First-principles data

Crystal  Space group  Theory  Remark  Result
BaAl4S7  Pmn21, #31  r2SCAN  -  incompressibility 35 GPa
(010)-oriented Mg2TaBO6 surface  Pnma, #62  r2SCAN  -  surface formation energy 1.31 J m-2
MgAl2Te4  R-3m, #166  optB88-vdW  -  theoretical minimum direct band gap 0.61 eV
(010)-oriented Li4BaZn surface  Pmmm, #47  RPBE  on the LiBa side of (010), next to Ba and Li  DFT-RPBE N2 dissociation barrier relative to the adsorbed molecule 1.05 eV; RPBE energy of the N2 dissociation transition state relative to the gas-phase molecule and clean surface -0.27 eV; RPBE energy of N2 fragments coadsorbed on neighboring sites -1.25 eV